DFT results

| Compound | Symmetry | Case | Functional | Result |
|---|---|---|---|---|
| monoclinic Ta3SbO10 | Pm, #6 | -1.6% [100] uniaxial strain | DFT (PBEsol) | calculated band gap 1.9 eV |
| trigonal Au4Ag5Sn3 | P3m1, #156 | - | DFT-LDA | density of states N(E) averaged over approximately EF ± 0.4 eV 0.230 states/eV per atom |